DFT results

With DFT-LDA, we obtain for a (0001)-oriented surface of Ta4Nb3 (R-3m, rhombohedral) (t_film = 13.2 Å) a computed band gap of 0.00 eV.

Calculations on a two-dimensional crystal of Zr2TiS6 (C2/m, monoclinic) (2-layer slab) with HSE06+D3 yield a computed band gap of 1.46 eV.

With vdW-DF3-opt2, we obtain for AgCuIn2S4 (I-42m, tetragonal) a computed band gap of 0.00 eV.

Calculations on the (10-10) surface of IrCo (P-3m1) (4.6 Å film) with PBEsol+DMFT yield a computed band gap of 0.00 eV.

Calculations on Al5P3Sb2 (Imm2, orthorhombic) with AK13 yield a computed band gap of 1.51 eV.

Calculations on the (100) surface of ScAuAg (P4/nmm) (5.3 Å film) with optB88-vdW yield a computed band gap of 0.00 eV.

With v2-sregTM, we obtain for Hf2RuPdBi2 (I-42d, tetragonal) a computed band gap of 0.38 eV.

With HSE, we obtain for Ba2AuP (I4/mmm, tetragonal) a computed band gap of 1.04 eV.

With HSE03, we obtain for a (110)-oriented surface of Pb2HgO2Cl2 (C2/m, monoclinic) (t_film = 3.7 Å) a computed band gap of 4.02 eV.

With HSE, we obtain for a (11-20)-oriented surface of LaYSeS (R3m, rhombohedral) (t_film = 16.1 Å) a computed band gap of 0.00 eV.

With GGA-PBEsol, we obtain for the (11-20) surface of Al4P3As (P3m1) (7.8 Å film) a computed band gap of 1.71 eV.

Calculations on a (11-20)-oriented surface of LaAuGe (P-6m2, hexagonal) (t_film = 8.8 Å) with HSE yield a computed band gap of 0.00 eV.